PBEsol+D3(BJ) gives the (110) facet of MgSnBi2 (I-42d) (9.5 Å slab) a calculated Eg^dir of 0.494 eV.

HSE12 predicts that CuIrS2 (P21/m) has a calculated Eg^dir of 2.472 eV.

HSE06 gives a neutral vacancy on the Ta sublattice (V_Ta) in Ta2WMoP4 (P-6m2) (supercell size: 32 atoms, reference: pure elements) (remark: doubtful: it includes the strain energy of another functional's geometry) a formation energy of 3.34 eV.

r2SCAN+rVV10 predicts that the (110) facet of Sc2Zr2O7 (C2/m) (5.3 Å slab) (remark: doubtful: it includes the strain energy of another functional's geometry) has a surface energy of 1.24 J m-2.

HISS gives a neutral As-on-Ga antisite defect (As_Ga) (site 3 of 3) in Ga5Al2As7 (Imm2) (28-site supercell) a calculated widest DOS gap near the Fermi level EF of 0.800 eV and a calculated energy gap between occupied and unoccupied states of 0.800 eV.

HSE06 gives the (100) facet of K3F2Br (Immm) (6.4 Å slab) a surface energy of 0.29 J m-2.

r2SCAN+rVV10 predicts that Mn3PtS8 (R-3m) has a highest spin magnetic moment among all atomic sites of 3.130 μ_B.

PBEsol predicts that GaAl4As3Sb2 (I-4m2) has an electron effective mass m* of 0.11 m₀.

r2SCAN gives a Ga atom occupying an In lattice site (Ga_In) (11-fold site) in Ni4Ag3In3 (P-3m1) (1/9 substitution) a lattice constant a of 4.285 angstrom, a unit cell dimension c of 10.33 angstrom, a doped-site bond distance d_avg, averaged over the 11 nearest neighbours of 2.779 angstrom and a per-atom volume change ΔV/V0 of -1.109 %.

HSE06 gives a Bi atom occupying a Mg lattice site (Bi_Mg) in BaMgH4 (Cmcm) (1/8 substitution) (remark: doubtful) a calculated widest DOS gap near the Fermi level EF of 0.882 eV.

vdW-DF3-opt1 gives the (100) surface of La3Si2C2 (I4/mmm) (9.5 Å film) a surface energy of 1.40 J m-2.

optB88-vdW gives a neutral C vacancy (next to 6 Nb) in TaNbC2 (R-3m) (32-atom cell, from the pure elements) (remark: doubtful: it includes the strain energy of another functional's geometry) a formation energy of 0.48 eV.

PBEsol predicts that a F atom occupying an O lattice site (F_O) (next to 2 Ru) in Ba2TaRuO6 (Cmmm) (1/18 substitution) (remark: doubtful: it relaxed to a cell whose proportions differ from the given one's by over 8%) has a substitution energy of -0.24 eV.

HSE06 predicts that the (110) facet of Ir4Zn5 (I4/mmm) (5.6 Å slab) (remark: doubtful: it includes the strain energy of another functional's geometry) has a surface energy of 2.43 J m-2.

r2SCAN predicts that a neutral Zr-on-Hf antisite defect (Zr_Hf) (site 2 of 4) in a sheet of Hf4ZrSe8Te2 (supercell size: 30 atoms, reference: pure elements) (remark: doubtful: it includes the strain energy of another functional's geometry) has a formation energy of -0.04 eV.

PBEsol gives a neutral Hf vacancy in Mg3Hf2 (R-3m) (35-atom cell, Mg-rich) a formation energy of 2.44 eV.